orthorhombic Au$_2$TlP$_2$ (gold thallium phosphide) (space group Cmcm); r²SCAN; occupied Au d-band width (central 80% of states) 3.14 eV